Calculations on the Al<sub>4</sub>Ni<sub>2</sub>PtRu(110) surface (P4mm, No. 99) (10.6 Å thick film) with SCAN+rVV10 (remark: doubtful: it includes the strain energy of another functional's geometry) yield a surface energy γ of 2.1 J m-2.
Calculations on the Al<sub>3</sub>FeLa<sub>3</sub>Si<sub>2</sub>(10-10) surface (P-62m, No. 189) (6.1 Å thick film) with r2SCAN+rVV10 yield a surface energy γ of 1.2 J m-2.
Calculations on the NiMnIn<sub>2</sub>O<sub>6</sub>(010) surface (P2<sub>1</sub>/c, No. 14) (5.3 Å thick film) with SevenNet-0 (machine-learned potential) yield a surface energy γ of 1.0 J m-2.
With r²SCAN, we obtain for the EuH<sub>2</sub>(001) surface (Pnma, No. 62) (3.5 Å thick film) (remark: doubtful: it includes the strain energy of another functional's geometry) a surface energy γ of 0.8 J m-2.
Calculations on the Ti<sub>3</sub>Zr<sub>3</sub>SiAs<sub>2</sub>(10-10) surface (P-62m, No. 189) (17.9 Å thick film) with GGA-PBEsol yield a surface energy γ of 2.1 J m-2.
With HSE, we obtain for the orthorhombic PbCaO<sub>3</sub>(001) surface (11.3 Å thick film) a surface energy γ of 1.0 J m-2.
Calculations on the Al<sub>2</sub>GaN<sub>2</sub>P(11-20) surface (P3m1, No. 156) (10.0 Å thick film) with r2SCAN+D3(BJ) yield a surface energy γ of 0.9 J m-2.
With HSE, we obtain for the Sr<sub>4</sub>SbTe<sub>2</sub>Cl(100) surface (I4/mmm, No. 139) (9.8 Å thick film) a surface energy γ of 0.3 J m-2.
With LDA, we obtain for the (010) surface of RhCoCuAl3 (Amm2) (6.2 Å film) (remark: doubtful: it includes the strain energy of another functional's geometry) a surface energy γ of 2.0 J m-2.
Calculations on the (010) surface of NiV2O6 (Amm2) (8.0 Å film) with GGA-PBEsol (remark: doubtful) yield a surface energy γ of 0.4 J m-2.
Calculations on the Ni<sub>4</sub>Pt<sub>5</sub>Co(110) surface (P4/mmm, No. 123) (3.8 Å thick film) with GGA-PBEsol yield a surface energy γ of 2.5 J m-2.
With HSE12s, we obtain for the AuPd<sub>2</sub>Fe(110) surface (P4/mmm, No. 123) (7.8 Å thick film) (remark: doubtful: it includes the strain energy of another functional's geometry) a surface energy γ of 1.2 J m-2.
With GGA-PBEsol, we obtain for the (010) surface of BaCaSi (Pnma) (10.0 Å film) a surface energy γ of 0.7 J m-2.
Calculations on the (010) surface of Pd3Cu2In (Cmmm) (6.2 Å film) with HSE (remark: doubtful: it includes the strain energy of another functional's geometry) yield a surface energy γ of 1.2 J m-2.
Calculations on the (11-20) surface of SrGaSiH (P3m1) (6.2 Å film) with LDA (remark: doubtful: it includes the strain energy of another functional's geometry) yield a surface energy γ of 1.1 J m-2.
Calculations on the NiPtF<sub>2</sub>(11-20) surface (R-3m, No. 166) (7.0 Å thick film) with PET-OMat-S (machine-learned potential) yield a surface energy γ of 0.7 J m-2.
With PET-OMat-S (machine-learned potential), we obtain for the (10-11) surface of Nb6Mn7 (R-3m) (12.4 Å film) a surface energy γ of 2.7 J m-2.
Calculations on the (100) surface of RhAu8 (I4/mmm) (8.6 Å film) with vdW-DF3-opt1 (remark: doubtful: it includes the strain energy of another functional's geometry) yield a surface energy γ of 1.4 J m-2.
Calculations on the (110) surface of Pd4SiP (I41/amd) (8.0 Å film) with optB88-vdW (remark: doubtful: it includes the strain energy of another functional's geometry) yield a surface energy γ of 1.2 J m-2.
With SevenNet-0 (machine-learned potential), we obtain for the BiInAu(10-10) surface (P6<sub>3</sub>mc, No. 186) (7.8 Å thick film) a surface energy γ of 0.2 J m-2.
Calculations on the Al<sub>2</sub>CuNi<sub>2</sub>(11-20) surface (R3m, No. 160) (9.3 Å thick film) with GGA-PBEsol yield a surface energy γ of 1.8 J m-2.
With optPBE-vdW, we obtain for the GaNi<sub>2</sub>Ti(110) surface (P4/mmm, No. 123) (4.3 Å thick film) (remark: doubtful: it includes the strain energy of another functional's geometry) a surface energy γ of 1.2 J m-2.
With r2SCAN+D3(BJ)-ATM, we obtain for the Ru<sub>2</sub>CsAs<sub>2</sub>(101) surface (I4/mmm, No. 139) (15.5 Å thick film) a surface energy γ of 1.2 J m-2.
With BLYP, we obtain for the (010) surface of Sc6PtCu5 (Cmmm) (20.5 Å film) (remark: doubtful: it includes the strain energy of another functional's geometry) a surface energy γ of 1.0 J m-2.
Calculations on the (001) surface of Pd4Au (Immm) (20.8 Å film) with GGA-PBEsol yield a surface energy γ of 2.1 J m-2.
Calculations on the FeNi(100) surface (P4/nmm, No. 129) (3.7 Å thick film) with CHGNet 0.3.0 (machine-learned potential) yield a surface energy γ of 2.0 J m-2.
With PET-OMAD-S (machine-learned potential), we obtain for the (10-10) surface of Ta2RuN3 (P-62m) (4.4 Å film) a surface energy γ of 3.3 J m-2.
With HSE, we obtain for the Ni<sub>4</sub>CoFe(110) surface (Pmm2, No. 25) (6.0 Å thick film) (remark: doubtful: it includes the strain energy of another functional's geometry) a surface energy γ of 1.7 J m-2.
With HISS, we obtain for the Pd<sub>3</sub>Se<sub>2</sub>(100) surface (Cmcm, No. 63) (7.1 Å thick film) (remark: doubtful: it includes the strain energy of another functional's geometry) a surface energy γ of 0.5 J m-2.
With r²SCAN, we obtain for the Pt<sub>3</sub>RhSb<sub>8</sub>(0001) surface (R-3, No. 148) (7.4 Å thick film) a surface energy γ of 1.1 J m-2.
Calculations on the (11-20) surface of NiAs-type MgSe (P63/mmc) (11.5 Å film) with LDA (remark: doubtful: it includes the strain energy of another functional's geometry) yield a surface energy γ of 0.7 J m-2.
With r2SCAN+D3(BJ), we obtain for the (110) surface of PtPdTe4 (C2/m) (7.9 Å film) (remark: doubtful: it includes the strain energy of another functional's geometry) a surface energy γ of 0.9 J m-2.